First-principles data

a free-standing (010) film of 6 cation layers cut from non-polar orthorhombic (Pbcn) ZrO2, indexed on a 5.0 × 5.6 × 5.2 Å cell, with 1 H2O taken up on each face per 26 Å² cell; HSE06 on r²SCAN+rVV10 geometries (remark: not checked against measurements; the Pbcn crystal isn't quite a minimum; it may have no barrier to the lower form; only metastable); excess energy over the bulk monoclinic (P21/c) polymorph and free H2O molecules at 0 K 250.0 meV per cation
slab model of the tetragonal HfO2 (101) surface (P42/nmc, free-standing, 8 cation layers), indexed on a 3.6 × 3.6 × 5.2 Å cell, with 4 H2O taken up on each face per 45 Å² cell; r²SCAN+rVV10 (remark: not checked against measurements; it may have no barrier to the lower form; only metastable); excess energy over the bulk monoclinic (P21/c) polymorph and free H2O molecules at 0 K 79.1 meV per cation; E − E_min (E_min: lowest energy found for this film) 30 meV per cation
slab model of the tetragonal Hf0.5Zr0.5O2 (001) surface (P42/nmc, free-standing, 6 cation layers), indexed on a 3.6 × 3.6 × 5.2 Å cell, Hf and Zr in alternate planes, with 4 H2O taken up on each face per 26 Å² cell; one-shot HSE06 on r²SCAN+rVV10 orbitals and geometries (remark: not checked against measurements; it may have no barrier to the lower form; only metastable); excess energy over the bulk monoclinic (P21/c) polymorph and free H2O molecules at 0 K 3.0 meV per cation